Q: What does DFT-PBEsol give for wurtzite GaN with Zr on 12.5% of the cation sites and compensating vacancies on 4.17% of the cation sites (stress-free, one quasi-random Ga40Zr6N48 cell) (remark: the same calculation in HSE06 missed its lab check)?
A: The theoretical bandgap (counting any defect levels) is 1.51 eV.

Task: estimate the rev-vdW-DF2 result for Zr(N(CH3)2)2Cp adsorbed on Si-terminated ZrSi2(021) (axes c < a < b).
Answer: adsorbate net charge from Bader charge analysis 0.10 e, adsorption-induced work function shift Δφ for a surface area of 1.53 nm² per adsorbate -0.90 eV and wavenumber of the stiffest harmonic adsorbate mode 3151 cm⁻¹

Task: estimate the r2SCAN+rVV10 result for lone tin atom on a free-standing one-layer 1T-TiS$_{2}$ membrane with two S vacancies, one in each face and as near each other as possible (at the saddle point for penetration through the sheet).
Answer: atom-to-midplane distance of the sheet 0.99 Å, Bader charge of Sn 0.37 e, Sn magnetic moment (Hirshfeld) 0.01 μB, net magnetic moment (spin) 2 μB, minimum Sn–S separation 2.64 Å and minimum Sn–Ti separation 2.83 Å

Q: What does ωB97M-V//ωB97X-D3(BJ) give for the gas-phase dissociation AlMeBr2⁻ → AlBr2 + CH3⁻ (remark: not checked against measurements)?
A: The dissociation energy at 0 K is 4.40 eV.

Q: What does DFT-r2SCAN give for brittle cleavage parallel to the (101) crystallographic plane of moly disilicide (MoSi$_{2}$) (space group I4/mmm) (C11b-type structure) (remark: this method missed its lab check; leaves out plastic flow and lattice trapping)?
A: The Griffith fracture toughness K_Ic (min. over crack front orientations) is 1.44 MPa m^0.5 and the mode I critical stress intensity factor from the Griffith criterion, maximized over crack-front directions is 1.45 MPa m^0.5.

Task: estimate the DFT-r2SCAN result for polar orthorhombic (Pca21) ZrO2 with Mg on 3.12% of the cation sites and compensating vacancies on 1.56% of the O sites ((001) film at -1% biaxial strain, one quasi-random Zr31MgO63 cell) (remark: not checked against measurements).
Answer: one third of the trace of the static dielectric tensor at fixed strain 24.8, out-of-plane static dielectric constant at fixed strain 27.7, mean electronic dielectric constant 4.96, static dielectric constant for E ∥ a (long axis), clamped cell 20.9, clamped static relative permittivity along b 25.7 and ε$_{c}$ at fixed strain (static, polar axis) 27.7

Task: estimate the DFT-PBEsol result for Cl substituting for Ti at the metastable form of the coincidence interface of C54 TiSi2(001) with N-terminated wurtzite AlN(000-1) (a single solute atom per 0.79 nm², 4:9 in-plane cell ratio, misoriented by 0.1°, AlN strained 2.5%/1.9%, shortest axis taken as a and longest as c) (remark: the same calculation in r2SCAN missed its lab check; an idealized interface, with no sites tried inside the AlN; the clean interface may be only metastable; a lower, rearranged form isn't counted; the conductor would break within itself first).
Answer: change in Griffith work of interfacial separation per solute atom (Rice-Wang, negative if embrittling), solute on the TiSi$_{2}$ fracture surface -1.96 eV

Q: What does r2SCAN-D4//ωB97X-D3(BJ) give for gaseous InH2 (name: indium dihydride) (remark: not checked against measurements)?
A: The vertical IE is 7.75 eV, the AIE is 6.80 eV, the EA (vertical) is 0.86 eV, the electron affinity (adiabatic) is 1.31 eV and the vertical electron detachment energy of the anion is 1.59 eV.